## CaB3O3(OH)5·H2O [P-1]
r²SCAN+rVV10 results
elastic stiffness constant C<sub>45</sub>: 8.8 GPa
elastic stiffness constant C<sub>46</sub>: -6.2 GPa
elastic stiffness constant C<sub>56</sub>: -2.7 GPa

## Mo<sub>2</sub>Rh<sub>9</sub>Zn [P4/mmm]
r2SCAN results
elastic stiffness constant C<sub>11</sub>: 413 GPa
elastic stiffness constant C<sub>12</sub>: 189 GPa
elastic stiffness constant C<sub>13</sub>: 198 GPa
elastic stiffness constant C<sub>33</sub>: 382 GPa
elastic stiffness constant C<sub>44</sub>: 163 GPa
elastic stiffness constant C<sub>66</sub>: 182 GPa

## Rh2HfSi [Cmcm]
r2SCAN results
elastic stiffness constant C<sub>11</sub>: 245 GPa
elastic stiffness constant C<sub>12</sub>: 211 GPa
elastic stiffness constant C<sub>13</sub>: 198 GPa
elastic stiffness constant C<sub>22</sub>: 294 GPa
elastic stiffness constant C<sub>23</sub>: 106 GPa
elastic stiffness constant C<sub>33</sub>: 399 GPa

## Ag<sub>2</sub>SnAsSe<sub>4</sub> [P1]
r2SCAN results
elastic stiffness constant C<sub>11</sub>: 47.9 GPa
elastic stiffness constant C<sub>12</sub>: 32.5 GPa
elastic stiffness constant C<sub>13</sub>: 24.6 GPa
elastic stiffness constant C<sub>22</sub>: 66.3 GPa
elastic stiffness constant C<sub>23</sub>: 29.2 GPa
elastic stiffness constant C<sub>33</sub>: 63.7 GPa

## Pd<sub>3</sub>CuSb<sub>8</sub> [R-3]
r2SCAN results
elastic stiffness constant C<sub>15</sub>: -1.6 GPa

## CoAl<sub>6</sub>Ge<sub>2</sub> [P-62m]
r2SCAN results
elastic stiffness constant C<sub>11</sub>: 191 GPa
elastic stiffness constant C<sub>12</sub>: 81.0 GPa
elastic stiffness constant C<sub>13</sub>: 31.1 GPa
elastic stiffness constant C<sub>33</sub>: 188 GPa
elastic stiffness constant C<sub>44</sub>: 44.7 GPa

## BaAg<sub>2</sub>AsSe<sub>4</sub> [I222]
r²SCAN+rVV10 results
elastic stiffness constant C<sub>44</sub>: 4.1 GPa
elastic stiffness constant C<sub>55</sub>: 11.8 GPa
elastic stiffness constant C<sub>66</sub>: 14.9 GPa

## BaAuZn<sub>2</sub>Sn [I4mm]
r2SCAN results
elastic stiffness constant C<sub>11</sub>: 108 GPa
elastic stiffness constant C<sub>12</sub>: 21.4 GPa
elastic stiffness constant C<sub>13</sub>: 47.7 GPa
elastic stiffness constant C<sub>33</sub>: 82.9 GPa
elastic stiffness constant C<sub>44</sub>: 27.5 GPa
elastic stiffness constant C<sub>66</sub>: 18.8 GPa

## YPd<sub>2</sub>Sn [P2<sub>1</sub>/m]
r2SCAN results
elastic stiffness constant C<sub>11</sub>: 132 GPa
elastic stiffness constant C<sub>12</sub>: 70.9 GPa
elastic stiffness constant C<sub>13</sub>: 84.3 GPa
elastic stiffness constant C<sub>22</sub>: 186 GPa
elastic stiffness constant C<sub>23</sub>: 98.9 GPa
elastic stiffness constant C<sub>33</sub>: 130 GPa

## C7H5CuN6S [P21/c]
r²SCAN+rVV10 results
elastic stiffness constant C<sub>44</sub>: 6.4 GPa
elastic stiffness constant C<sub>55</sub>: 17.2 GPa
elastic stiffness constant C<sub>66</sub>: 7.6 GPa
elastic stiffness constant C<sub>15</sub>: -21.1 GPa
elastic stiffness constant C<sub>25</sub>: -10.7 GPa
elastic stiffness constant C<sub>35</sub>: -4.1 GPa

## CuScSnSe<sub>3</sub> [P2<sub>1</sub>/m]
r2SCAN results
elastic stiffness constant C<sub>46</sub>: 1.3 GPa

## La<sub>4</sub>Sb<sub>2</sub>AsN<sub>2</sub> [C2/m]
r²SCAN+rVV10 results
elastic stiffness constant C<sub>46</sub>: -2.5 GPa

## MgAg<sub>2</sub>Au<sub>3</sub> [Cmmm]
r2SCAN results
elastic stiffness constant C<sub>44</sub>: 50.2 GPa
elastic stiffness constant C<sub>55</sub>: 47.9 GPa
elastic stiffness constant C<sub>66</sub>: 23.5 GPa

## V3Zn4 [P21/m]
r2SCAN results
elastic stiffness constant C<sub>11</sub>: 209 GPa
elastic stiffness constant C<sub>12</sub>: 45.1 GPa
elastic stiffness constant C<sub>13</sub>: 95.1 GPa
elastic stiffness constant C<sub>22</sub>: 196 GPa
elastic stiffness constant C<sub>23</sub>: 96.6 GPa
elastic stiffness constant C<sub>33</sub>: 154 GPa

## Rb<sub>2</sub>Al<sub>2</sub>O(PO<sub>4</sub>)<sub>2</sub> [P-1]
r2SCAN results
elastic stiffness constant C<sub>24</sub>: 10.5 GPa
elastic stiffness constant C<sub>25</sub>: -5.5 GPa
elastic stiffness constant C<sub>26</sub>: 15.5 GPa
elastic stiffness constant C<sub>34</sub>: -1.1 GPa
elastic stiffness constant C<sub>35</sub>: 1.2 GPa
elastic stiffness constant C<sub>36</sub>: -4.3 GPa

## Rb4In2S5 [P-1]
r²SCAN+rVV10 results
elastic stiffness constant C<sub>11</sub>: 28.1 GPa
elastic stiffness constant C<sub>12</sub>: 16.2 GPa
elastic stiffness constant C<sub>13</sub>: 15.4 GPa
elastic stiffness constant C<sub>22</sub>: 38.3 GPa
elastic stiffness constant C<sub>23</sub>: 14.3 GPa
elastic stiffness constant C<sub>33</sub>: 43.2 GPa